Calculated properties

## orthorhombic Pt₃Ge₂ [Cmcm, no. 63]
r²SCAN results
lattice parameter along the a axis: 3.479 angstrom
unit-cell edge length b: 12.24 angstrom
lattice parameter c: 7.600 angstrom
theoretical density: 14.99 g/cm^3
average nearest-neighbor distance: 2.567 angstrom
avg. distance from Ge to its 7 NNs: 2.594 angstrom

## tetragonal Fe₂AlGe [P4/mmm, no. 123]
OFR2 results
V/N: 11.3 Å³/atom

## hexagonal Ru₅Ni [P6̄m2, no. 187]
HSE06 results
single-crystal elastic constant C33: 634.5 GPa
single-crystal elastic constant C44: 154.1 GPa
Poisson's ratio from the Hill-averaged bulk and shear moduli: 0.266
longitudinal acoustic velocity (polycrystalline average): 6.865 km/s
vt (polycrystal): 3.877 km/s
Debye temperature from elastic wave velocities: 548.2 K

## tetragonal YScCu₂O₂Te₂ [P4mm, no. 99]
r2SCAN+D3(BJ)-ATM results
static dielectric constant ε0: 25.1